r²SCANh run on NaAcMg4Zn12N12 (P312) finished: density = 6.17 g/cm³, energy above competing phases = 51 meV/atom
r²SCAN+U run on Fe2VO4(AsO4) (Amm2) finished: bulk modulus = 96 GPa
hybrid DFT (HSE06) run on monoclinic Cd31CmPTe23S8 (Cm, monoclinic) finished: calculated band gap = 1.50 eV
r²SCAN+rVV10 run on Rb2ZnSe2 (Ibam) finished: bulk modulus = 25 GPa
r²SCAN, with faces that a learned potential relaxed and DFT didn't run on Nb4CuGe3 (I4/mcm), face: (0 0 1) finished: formation energy of a 5 nm particle, from slabs that a learned potential relaxed and DFT didn't = -0.158 eV per atom
r²SCANh run on triclinic Al5Cr2O18V5 (P-1, triclinic) finished: magnetic moment = 0.00 μB/atom
DFT (r2SCAN) run on cubic C26Mg6Zr21 (Fm-3m, cubic) finished: formation energy = -0.57 eV/atom
HSE06 with spin-orbit coupling run on tetragonal Cu2MgTe4Ti (P-42m, tetragonal) finished: excess of the least direct gap over the band gap by HSE06 with spin-orbit coupling = 0.37 eV, narrowing of HSE06's band gap by spin-orbit coupling = 0.10 eV
DFT (r2SCAN) run on ScTi2N2 (R-3m), (01-15) surface finished: surface energy = 1.64 J/m2
hybrid DFT (HSE06) run on tetragonal Ca4OP2 (I4/mmm, tetragonal) finished: calculated band gap = 2.05 eV
r²SCAN+rVV10 run on triclinic Mo3S4Sr (P-1, triclinic) finished: density = 5.19 g/cm³, cohesive energy = 5.18 eV/atom
r²SCANh run on tetragonal Cu16Ge7RuS32Zn8 (P-4, tetragonal) finished: volume = 18.5 Å³/atom
DFT (r2SCAN) run on triclinic Al8NNa7O15Sr (P1, triclinic) finished: shear modulus = 46 GPa, Young's modulus = 117 GPa
DFT (r2SCAN) run on monoclinic Ba2C3 (C2/m, monoclinic) finished: shear modulus = 19 GPa, Young's modulus = 51 GPa
DFT (r2SCAN) run on MoRe2Al (Fm-3m) finished: formation energy = -0.12 eV/atom
r²SCAN+rVV10, against HSE06's band edges run on tetragonal PdPtS2 (P42/m, tetragonal), interstitial H finished: formation energy of interstitial H⁺ at the valence-band top = -0.11 eV
HSE06+D3 run on AlOI (Pca21) finished: calculated band gap = 2.91 eV
hybrid DFT (HSE06) run on rhombohedral AlO6Sc3 (R3, rhombohedral) finished: volume = 10.8 Å³/atom
DFT (r2SCAN) run on MgZnSe2 (P-4m2), (001) surface finished: surface energy = 0.55 J/m2
DFT (r2SCAN) run on orthorhombic Ca3HfO7Sn (Pmc21, orthorhombic) finished: shear modulus = 75 GPa, Young's modulus = 192 GPa
hybrid DFT (HSE06) run on tetragonal AgKO (I4/mmm, tetragonal) finished: magnetic moment = 0.00 μB/atom
r²SCAN+rVV10 run on tetragonal BiCdO6Sb (P42nm, tetragonal) finished: magnetic moment = 0.00 μB/atom
r²SCAN+rVV10 run on hexagonal HfK2Mo3S2Se6 (P-6m2, hexagonal) finished: volume = 24.2 Å³/atom
DFT (r2SCAN) run on tetragonal Mn4NiSn4 (P4/mcc, tetragonal) finished: formation energy = 0.02 eV/atom
DFT (r2SCAN) run on AlAmN2 (Fdd2) finished: volume = 13.6 Å³/atom
DFT (r2SCAN) run on cubic CNi48Si16 (Fm-3m, cubic), non-spin-polarized finished: density = 8.07 g/cm³, cohesive energy = 5.11 eV/atom, states at Fermi level = 0.25 per eV per atom
DFT (r2SCAN) run on monoclinic N6Sc2Zr3 (C2/m, monoclinic) finished: formation energy = -1.87 eV/atom
DFT (r2SCAN) run on trigonal O6Pa2Pr (P-3m1, trigonal) (remark: 4f moments left out) finished: largest atomic moment = 0.37 μB, magnetisation = 0.00 T, size of the spin polarisation at Fermi level = 0.00 %, lead of parallel spins over the best other order = -22 meV per magnetic atom
r²SCAN+U run on rhombohedral Co3O12Sr4Te (R-3, rhombohedral) finished: formation energy = -2.06 eV/atom
DFT (r2SCAN) run on trigonal Mg5O18Ta4Zn3 (P3, trigonal) finished: shear modulus = 74 GPa, Young's modulus = 192 GPa
r²SCAN with independent particles and HSE06's gap run on rhombohedral O12Tl3Y5 (R-3, rhombohedral), gap: HSE06, wavelength: 589, thickness: 500 finished: spread of the onset of absorption between polarisations = 0.01 eV, absorption coefficient at 589 nm = 0.00 per μm, limiting solar efficiency of a film 500 nm thick = 3.2 %, electronic permittivity by independent particles = 4.24, Abbe number = 16.8
r²SCAN+rVV10 run on tetragonal AlScTe (P4/nmm, tetragonal) (remark: the magnetic order is undecided) finished: magnetic moment = 0.00 μB/atom